Simulation summary

r2SCAN predicts that an O atom (bonded to 3 In; to 4 In without the defect; 3.60 Å from the defect) at an O vacancy (charge 0; the missing O was bonded to 1 In, 1 Ga and 1 Zn; nearest metals In at 1.5 Å, Zn at 1.7 Å, Ga at 2.7 Å, Zn at 2.9 Å and Zn at 3.5 Å) in low-density a-InGaZnO4 (ρ = 4.75 g/cm³) (remark: such values missed their lab check; a learned potential made the glass; includes a lasting rearrangement of the glass) has a ¹⁷O quadrupole coupling constant (C_Q) of 2.05 MHz and an electric field gradient asymmetry parameter of 0.57.